Computed values

Calculations on Ca9Pb3O2 (P-3m1, trigonal) with DFT-r2SCAN yield a shear modulus of 41 GPa and a Young's modulus of 96 GPa.

With DFT-HSE06, we obtain for Pb2VO2(SeO3)2Cl (P21, monoclinic) a theoretical least direct gap of 2.50 eV.

Calculations on AgCuIn2Te2Se2 (C2, monoclinic) with r²SCAN+rVV10 yield a lattice thermal conductivity along a at 300 K by the Boltzmann equation in r2SCAN of 2.11 W/(m K), a lattice thermal conductivity along b at 300 K by the Boltzmann equation in r2SCAN of 1.82 W/(m K), a lattice thermal conductivity along c at 300 K by the Boltzmann equation in r2SCAN of 2.28 W/(m K), a free path beyond which half of the heat is carried at 300 K by the Boltzmann equation in r2SCAN of 75.7 nm, a mean lattice thermal conductivity with one isotope of each element at 300 K by the Boltzmann equation in r2SCAN of 2.08 W/(m K) and a share of the heat-carrying phonons' scattering that is by four-phonon collisions at 300 K by the Boltzmann equation in r2SCAN of 26.0 %.

With r²SCAN+rVV10, we obtain for Bi2MnSe4 (C2/m) a free path beyond which half of the heat is carried at 300 K by the Boltzmann equation in r2SCAN of 12.6 nm and a share of the heat-carrying phonons' scattering that is by four-phonon collisions at 300 K by the Boltzmann equation in r2SCAN of 9.0 %.

Calculations on the (101) surface plane of MgHg2Te3 (Cc, monoclinic) with DFT-r2SCAN yield a surface energy of 0.22 J/m2.

Calculations on BN (boron nitride) (F-43m, cubic) with DFT-r2SCAN yield a formation energy of -1.32 eV/atom. When it is measured, the formation enthalpy is -266.8 kJ/mol (cubic (c-BN), 298 K, fluorine combustion calorimetry).

With DFT-r2SCAN, we obtain for Sb3Te2 (P-3m1, trigonal) a volume of 33.3 Å³/atom.

With DFT-HSE06, we obtain for ordered SrSe0.5S0.5 (R-3m, rhombohedral) a theoretical least direct gap of 3.76 eV.

With DFT-r2SCAN, we obtain for the (110) surface of HfTi2O6 (C2/m) (remark: perhaps lowered by a distortion) a surface energy of 0.91 J/m2.

Calculations on Ca2AuZn3 (Cm, monoclinic) with DFT-r2SCAN yield a shear modulus of 22 GPa and a Young's modulus of 60 GPa.

With DFT-r2SCAN, we obtain for TbOsGa3 (Pm-3m) (remark: 4f moments left out) a magnetic moment of 0.00 μB/atom.

With DFT-r2SCAN, we obtain for the (01-12) surface plane of Ti2Mn4Al3 (P-3m1, trigonal) a work function of 3.71 eV.